Simulation summary

Substitutional vanadium on the In site in silver indium disulfide (Pna2$_{1}$, no. 33) was studied in r2SCAN, against HSE06's band edges, where its donor depth below E$_{c}$ equals 0.93 eV and its deepest defect level measured from the nearest band edge equals 0.67 eV.

a (010)-oriented RbAgBi$_{2}$O$_{4}$ surface (C2/m, no. 12) (atoms: as cut, against: InP) was studied in r2SCAN+rVV10, where its ionization potential (semilocal DFT) equals 5.08 eV and its semilocal electron affinity χ = E$_{vac}$ − E$_{C}$ equals 2.93 eV.

Within r2SCANh, BiCoO(AsO4) (P-1) is found to have a net magnetic moment μ of 0.00 μB per atom.

Within r2SCAN+rVV10, La$_{3}$AgSiS$_{7}$ (P6$_{3}$, no. 173) is found to have a formation energy from the elements of -1.88 eV/atom.

Within derived from HSE06, and from the study of doping limits (r2SCAN, against HSE06's band edges), CdZn4O5 (I-4m2) is found to have an energy difference between the n-type and p-type doping limits of 3.46 eV.

Within HSE06 hybrid DFT, rutile germanium(IV) oxide is found to have an electron Fermi-surface complexity factor calculated with the HSE06 hybrid functional of 1, a minimum eigenvalue of the electron effective mass tensor at the HSE06 level of 0.24 m_0, a HSE06 conduction-band effective mass in the heavy-mass direction of 0.31 m_0, an assured Fermi surface complexity factor for electrons from HSE06 of 1, an assured electron density-of-states effective mass (HSE06) of 0.28 m_0 and a HSE06 minimum same-k energy spacing from the lowest conduction band to the next near the conduction band minimum (up to 5 eV) of 4.15 eV.

The (0001) surface of B82-Zr2Al (P63/mmc) was studied in r2SCAN+rVV10, where its surface energy per unit area equals 2.14 J/m².

RbYS$_{4}$ (P4/nbm, no. 125) was studied in r2SCAN+rVV10, where its theoretical density equals 3.50 g/cc, its E$_{hull}$ (compound itself excluded from the hull) equals -5 meV/atom and its E$_{coh}$ equals 4.36 eV/atom.